Computed values

r²SCAN gives Mn substitution for Al at the coincidence-lattice interface between Al3Sc(111) and O-terminated α-quartz SiO2(0001) (one solute atom per 0.87 nm², with SiO2 strained 1.7% and 1.7% to fit a 3:4 surface-cell match at 30° rotation) (remark: not checked against measurements; an idealized interface, with no sites tried inside the SiO2; the partner has distorted; a lower structure may exist; the conductor would break within itself first; the fracture surfaces are metastable; the bare oxygen-rich face may have a lower form) an EFS^seg, bulk Al3Sc substitutional site to Al3Sc fracture surface (negative if bound) of -0.02 eV.
r²SCAN gives Cl substituting for Al at the coincidence interface of Al3Sc(111) with Si-terminated 3C-SiC(111) (one solute atom per 1.16 nm², matched at 4:13 surface cells, rotated by 13.9°, SiC strained by 4.1% and 4.1%) (remark: not checked against measurements; an idealized interface, with no sites tried inside the SiC; the conductor would break within itself first; includes a transfer of charge that parted faces wouldn't have) a bulk-to-surface segregation energy (substitutional in Al3Sc to the SiC fracture face, negative when the surface is preferred) of -3.64 eV.
r²SCAN gives the S_Sc substitutional defect at the Al3Sc(111)/Ti(0001) coincidence-lattice interface (solute coverage 1 atom per 0.87 nm², 1:4 coincidence cell, 0° rotation, Ti strained -1.6% and -1.6%) (remark: not checked against measurements; an idealized interface, with no sites tried inside the Ti; the conductor would break within itself first) an EFS^seg, bulk Al3Sc substitutional site to Al3Sc fracture surface (negative if bound) of -2.12 eV.